Simulation summary

With r2SCAN, we obtain for wz-AlN with a cation-site La concentration of 16.7% (stress-free, one quasi-random Al40La8N48 cell, single domain) (remark: the same calculation in r2SCAN+rVV10 missed its lab check) a piezoelectric coefficient d33 of 5.4 pm/V, a piezoelectric coefficient d31 of -2.7 pm/V, a piezoelectric coefficient d15 of -6.8 pm/V and an effective piezoelectric coefficient d33,f of a clamped film along c of 3.62 pm/V.
With PBEsol ΔSCF on r²SCAN geometries, we obtain for N on the O site neighboring a missing O atom (NO–VO) in InGaZnO4 (IGZO) (space group P2/m) (Ga and Zn ordered in rows, charge -1, on the O site with 2 Ga at 1.88 to 2.15 Å and 2 Zn at 1.97 Å and the O site with 2 Ga at 1.90 Å and 2 Zn at 1.99 to 2.34 Å, atom: Ga with 1 N at 1.86 Å and 3 O at 1.86 to 1.89 Å, 1.9 Å from the defect) (remark: such values missed their lab check, which had only other elements) a ΔBE(Ga 2p) vs. defect-free bulk of -0.68 eV.
Calculations on the reaction Ru(chd)(CO)3* → Ru(cyclo[CH2CHCHCHCHCH])(CO)3* + H* on Ru(0001) precovered with 10.1 O per nm² (1.59 nm² cell, chd: 1,3-cyclohexadiene) with harmonic transition-state theory on r²SCAN+rVV10//rev-vdW-DF2 (remark: the same calculation in rev-vdW-DF2 missed its lab check on clean surfaces' barriers) yield a log10(k_f/s⁻¹) at 200 °C of -2.4, a log10(k_f/s⁻¹) at 300 °C of 1.0, a log10(k_f/s⁻¹) at 400 °C of 3.4, a log10 of the reverse rate coefficient in s⁻¹ per surface site at 300 °C, for unit coverages of the reacting species of 1.3 and a log10(s_r) at 300 °C, with s_r the reactive sticking coefficient without blocking by the layer of -0.4.
Calculations on SiClCH2CHCH2* dissociation to SiCH2CHCH2* + Cl* on the NiSi(111) surface exposing both Ni and Si with rev-vdW-DF2 (remark: this method missed its lab check; the surface itself rearranges) yield an activation energy from the adsorbed reactant of 0.27 eV.
With LAK on r²SCAN geometries, we obtain for a Zn atom (neighbours O at 1.98, 2.00, 2.01 and 2.19 Å; H at 1.66 Å; nearest metal Ga at 3.02 Å; 1.66 Å from the defect) at interstitial H (charge 0; as H on metal; nearest metals Zn at 1.7 Å, Ga at 1.9 Å, In at 2.9 Å, Ga at 3.1 Å and In at 3.1 Å) in amorphous In-Ga-Zn oxide (In:Ga:Zn = 2:2:1) (remark: a learned potential made the glass; the structure isn't a minimum in HSE06; the isotropic part lacks core polarization; this form is never the stable one in HSE06) a ⁶⁷Zn Fermi contact coupling constant of -24.9 MHz, a ⁶⁷Zn hyperfine principal value (smallest in magnitude) of -0.1 MHz, a ⁶⁷Zn HFC tensor principal value of intermediate magnitude of -35.8 MHz and a principal ⁶⁷Zn hyperfine coupling constant of largest magnitude of -38.7 MHz.
Calculations on interstitial H near the interface of Al2O3 on GaN(0001) (3.5 Å into the GaN from interface 2, the N face, (000-1), of GaN against Al2O3, bonded to 1 N at charge +1, bonded to 3 Ga at charge -1) with r2SCAN (remark: one site in one model; one charge is only metastable; the H stays a proton, with its electrons on the stack's own atoms; its depth differs with its charge; the same calculation in HSE06 missed its lab check) yield an ε(+1/0) − E_VBM, GaN of 3.47 eV.
Calculations on Mo(CO)6 adsorbed on a full inhibitor layer of butyltrihydroxysilane (bound by Si(nBu)(OH)3 + H* → SiC4H11O2* + H2O; 2.8 per nm²), less one molecule per cell, on OH-terminated amorphous SiO2 (4.1 OH nm⁻²) (1.45 nm² cell) with optB88-vdW//r²SCAN+rVV10 (remark: not checked against measurements; one patch of a glass that a learned potential made; the slab has a lower form) yield a molecular adsorption energy (negative if bound) of -1.04 eV.
Calculations on a divacancy (V2) (VGe–VGe) in diamond-cubic germanium (at the measured lattice, charge -2, spin 1, about C2h symmetry, nucleus: Ge with 4 Ge at 2.45 to 2.49 Å, 2.49 Å from the atom with the most spin, mean of 4 alike) with HSE06 (remark: the ground state is unsure; probably depends on the cell's size) yield a spin-up minus spin-down electron count in the atom's Voronoi cell of 0.028 electrons, a s contribution to the site's PAW-sphere spin magnetisation of 0.003 electrons, a N_p↑ − N_p↓ in the atom's PAW sphere of 0.011 electrons and a d-orbital spin population in the atom's PAW sphere of 0.001 electrons.
With ωB97M-V//PBE0-D3(BJ), we obtain for the gas-phase reaction Ge(OEt)4 + H2O → Ge(OH)(OEt)3 + EtOH (remark: not checked against measurements; the barrier from the reactants' complex may be much higher) a ΔH‡ (298 K), one step, relative to separated reactants of 51.0 kJ mol⁻¹, a Gibbs free energy of activation at 298 K and 1 bar (one step, relative to separated reactants) of 100 kJ mol⁻¹, a Gibbs free energy of activation at 500 K and 1 bar (one step, relative to separated reactants) of 133 kJ mol⁻¹ and a Gibbs free energy of activation at 700 K and 1 bar (one step, relative to separated reactants) of 166 kJ mol⁻¹.
Calculations on the aqueous-phase ligand exchange between [Ru(OH)4(H2O)2] and NH3 yielding [Ru(NH3)(OH)4(H2O)] + H2O with PBE0-D3(BJ)/SMD//B3LYP-D4 with 12 explicit outer waters (remark: not checked against measurements, and ωB97M-V/SMD's mean absolute error on binding constants is 1.8 log units) yield a log_10 K (25 °C) of 6.5.
Calculations on a surface Co atom (bonded to 7 Si, and to C of the adsorbate; 0.4 Å below the adsorbate-free surface's top heavy atom) beside reacted CF3 (split into CF2 (on Co and Si) and F (on Si)) on CoSi2(111) (bare, Si-Co-Si termination) (coverage 0.91 per nm²) with RPBE ΔSCF on r²SCAN+rVV10 geometries (remark: its lab check passed, but had no case like this; its calibration, in a metal, may not carry over; other products may be lower) yield a Co 2p3/2 core-level binding energy relative to E_F (calibrated against one experimental peak) of 778.57 eV.
Calculations on a pair of neutral Ar and Ti atoms in vacuum (lowest electronic state found, head-on collision, by centre-of-mass energy) with scalar-relativistic r²SCAN (remark: not checked against measurements; r2SCAN's free Ti atom has a configuration that isn't the lowest in CCSD(T)) yield a r_min(E = 1 eV) of 2.148 Å, a r_min(E = 3 eV) of 1.885 Å, a r_min(E = 10 eV) of 1.573 Å, a r_min(E = 30 eV) of 1.276 Å, a r_min(E = 100 eV) of 0.950 Å and a r_min(E = 300 eV) of 0.715 Å.
With ωB97M-V//ωB97X-D3(BJ), we obtain for the gas-phase dissociation WCl5(NHMe2)⁺ → WCl4(NHMe2) + Cl⁺ (remark: not checked against measurements; far from the other functionals) a ΔE_diss(0 K) of 7.33 eV.
With DD-r²SCAN, we obtain for Cl on the O site neighboring a missing O atom (ClO–VO) in monoclinic zirconia (in its lowest form at each charge) (remark: not checked against measurements) a ΔV_rel (q = +2, E_F = E_V) of 1.0 Å^3 and a ΔV_rel (q = +2, E_F = E_C) of 1.6 Å^3.
Calculations on interstitial O in amorphous In-Ga oxide (In:Ga = 3:1) (at a site where it rests at charge 0 as a peroxide ion, with O bonded to In at 2.12 Å, In at 2.13 Å, In at 2.63 Å, and O bonded to In at 2.16 Å, In at 2.41 Å, In at 2.54 Å) with r2SCAN (remark: a learned potential made the glass; not checked against measurements, and a related check on crystals missed; one site in one model) yield an ε(2-/0) − E_v of 0.82 eV.
With r²SCAN ΔSCF, we obtain for the O atom (of those within 4 Å) whose 1s level changes most at interstitial H (charge -1) in amorphous In-Ga-Zn oxide (In:Ga:Zn = 2:1:3) (remark: not checked against measurements; a learned potential made the glass; some sites aren't minima in HSE06; some sites include a lasting rearrangement of the glass; most sites probably have a lower form) a 1-sigma scatter of the oxygen 1s core-electron binding energy shift (ΔCEBE) across 8 sites of 0.27 eV.
Calculations on the reaction P=O + HF → P(F)-OH of one molecule with one P=O bond in borophosphosilicate glass with three B and two P to 14 Si (modelled as Si28B6P4O75) (lowest found in a search over such bonds) with r²SCAN+rVV10 (remark: this method missed its lab check on reaction energies; the glass is a bond-switching model) yield an energy of reaction from the separated gas molecule and glass, negative when energetically favored of -0.61 eV.
Calculations on N2 adsorbed on the clean Cu(111) surface (coverage 1.14 per nm², intact) with r²SCAN+rVV10 yield a shortest N(adsorbate)-Cu(surface) bond length of 1.97 Å and a maximum change in N–N bond length upon adsorption of 0.009 Å.
With r2SCAN, we obtain for Ti diffusing by the vacancy mechanism in CuAl2 (copper dialuminide) (space group I4/mcm) (on Al's site, paired with a vacancy of Al) (remark: not checked against measurements; activation energies built on it missed their lab check) an in-plane migration barrier, (110) plane of 1.45 eV, an upper bound on the migration barrier for three-dimensional diffusion of 2.64 eV and a peak energy of the highest impurity–vacancy exchange step, measured from the most strongly bound impurity–vacancy pair of 1.45 eV.
Calculations on wurtzite Al0.67Sc0.33N with La on 8.33% of the cation sites ((0001) film at -1% biaxial strain, one quasi-random Al28Sc16La4N48 cell, single domain) with LDA (remark: not checked against measurements) yield a 33 component of the piezoelectric stress tensor e of 2.43 C/m², a 31 component of the piezoelectric stress tensor e of -0.68 C/m², a 15 component of the piezoelectric stress tensor e of -0.55 C/m² and an effective piezoelectric stress coefficient e31,f of a clamped film of -2.09 C/m².
Calculations on a parallel bilayer of BN in Ab Ab stacking (at +4% biaxial strain, sites lettered from the bottom, anions in capitals) with optB86b-vdW (remark: not checked against measurements; sensitive to the choice of valence shells) yield an energy relative to Ab Bc stacking of 32.11 meV per unit cell and an interlayer distance between facing atomic planes of 3.585 Å.
Calculations on the (213) surface of NbAl3 (space group I4/mmm) (outer planes as cut: Al/Al/Al/Nb at depths of 0.0/0.4/0.7/1.1 Å, axes: 3.8 × 3.8 × 8.6 Å) with optB88-vdW//rev-vdW-DF2 (remark: not checked against measurements) yield a surface energy per unit area (at mid-range chemical potentials) of 1.87 J/m2.
With PBE0-D3(BJ)/SMD//B3LYP-D4 with no outer waters and a literature proton hydration energy, we obtain for the aqueous equilibrium [Cd(HO2)(H2O)5]⁺ ⇌ [Cd(H2O2)(OH)2(H2O)2] + H2O + H⁺ (ligand, in any protonation state: peroxide) (remark: the same calculation in ωB97M-V/SMD missed its lab check; the method's mean absolute error on like measurements is 4.1 log units; a structure keeps a stray imaginary mode) a pKa (25 °C) of 10.9.
Calculations on Si on C's site at the extrinsic stacking fault on (111) in SiC (silicon carbide) (space group F-43m) (charge 0) with HSE06 on r²SCAN geometries (remark: not checked against measurements) yield a segregation energy at the site closest to the fault plane (negative = bound) of -0.027 eV.
Calculations on surface dissociation of OH* to H* + O* on Rh(211) precovered by oxygen (7.5 atoms nm⁻²) (1.07 nm² cell) with optB88-vdW//rev-vdW-DF2 (remark: not checked against measurements) yield a ΔE of reaction with adsorbates at infinite separation of 0.92 eV.
Calculations on the aqueous conversion of [Cd(NO3)2(H2O)4] (pentagonal bipyramidal, singlet, ligand bound by 3 O) to [Cd(NO3)2(H2O)3] (pentagonal bipyramidal, singlet, ligand bound by 4 O) (balanced by liquid water; ligand, in any protonation state: nitrate) with PBE0-D3(BJ)/SMD//B3LYP-D4 with no outer waters (remark: not checked against measurements) yield a standard ΔG at 25 °C of -3.1 kJ mol⁻¹.
With HSE06, we obtain for Be on a lattice site (BeSi) in diamond cubic silicon (charge -1, spin 1/2, about C3v symmetry, nucleus: Si with 4 Si at 2.36 to 2.38 Å, 5.77 Å from the atom with the most spin, mean of 3 alike) (remark: probably depends on the cell's size; the isotropic part lacks core polarization) an isotropic ²⁹Si hyperfine parameter A_iso of -12.2 MHz and an anisotropic ²⁹Si hyperfine constant b (A∥ = a + 2b) of -5.03 MHz.
With rev-vdW-DF2, we obtain for CH3C(O)CHC(CH2)O adsorbed on Si-terminated MnP-type RhSi(011) (axes b < a < c) a shortest adsorbate-to-substrate C–Si bond distance of 1.99 Å, a shortest adsorbate-to-substrate O–Si bond distance of 1.76 Å, a d_max(C-C) within the adsorbate of 1.49 Å and a r_max(C–O), adsorbate-internal bonds of 1.34 Å.
With PBEsol ΔSCF on HSE06 geometries, we obtain for an In atom (bonded to 4 O at 2.12 to 2.36 Å and 1 Si at 2.65 Å; 1.9 Å from the defect's centre; 1.1 Å into the amorphous InGaZnO4 from the interface) at an O vacancy (charge 0; 0.4 Å into the amorphous SiO2 from the interface) in a stack of a-SiO2-coated a-InGaZnO4 (model structure 2) (remark: atoms' shifts narrowly missed their lab check; one small model of the interface; includes a wider rearrangement of the stack) an In 3d binding energy shift relative to the average inside the defect-free amorphous InGaZnO4 of -0.02 eV, an initial-state In 3d CLS vs. the mean line of the defect-free a-InGaZnO4 interior of 0.02 eV and a screening contribution to the In 3d binding-energy shift with respect to the average inside the a-InGaZnO4 without the defect of -0.04 eV.
Calculations on B2H6 adsorbed on bare cubic TaN(100), distorted (coverage 0.65 per nm², intact) with r²SCAN+rVV10 (remark: the thin slab distorts; the surface is metastable, as it has a lower form; at best metastable, as a reacted form is lower in r2SCAN+rVV10) yield a deformation energy of the surface of 0.10 eV, an adsorbate preparation energy of 0.06 eV, an adsorbate-surface interaction energy E_int at the adsorbed geometry of -0.83 eV and a non-local van der Waals contribution to the adsorption energy of -0.29 eV.
Calculations on an In atom (neighbours O at 2.06, 2.13, 2.15, 2.17 and 2.20 Å; nearest metal In at 3.19 Å; 2.5 Å from the defect) at interstitial H (charge +1; as a hydroxyl; nearest metals In at 2.5 Å, In at 2.7 Å, Zn at 2.8 Å, In at 2.9 Å and In at 3.0 Å) in amorphous mixed oxide of indium, gallium and zinc in the atomic proportions 5:1:3 with r2SCAN (remark: such values missed their lab check, which had only other elements; a learned potential made the glass) yield a ¹¹⁵In NMR quadrupolar coupling parameter C_Q of 190 MHz and an asymmetry η_Q of the quadrupole coupling tensor of 0.77.
Calculations on the reaction [C2F3O2]* + Mo(CO)6 → [C2F3O2]Mo(CO)5* + CO at a full inhibitor layer of CF3COOH (bound by CF3COOH + OH* → C2O2F3* + H2O; 3.6 per nm²) on OH-terminated amorphous Al2O3 (7.2 OH nm⁻²) (1.11 nm² cell) with rev-vdW-DF2//r²SCAN+rVV10 (remark: not checked against measurements; an unconfirmed saddle; one patch of a glass that a learned potential made; the slab has a lower form) yield a TS energy relative to separated reactants of 1.19 eV and a barrier height measured from the adsorbed state of 1.65 eV.